MN15-L run on ScHSSe (Cmc2₁), (010) in-plane biaxial strain of +3% finished: photon energy at which the absorption coefficient reaches 10 μm⁻¹ = 3.001 eV, reflectance (589 nm) = 19.08 %, refractive index at 589 nm = 2.551, imaginary refractive index (589 nm) = 0.006, refractive index at 193 nm = 1.727, imaginary refractive index (193 nm) = 1.209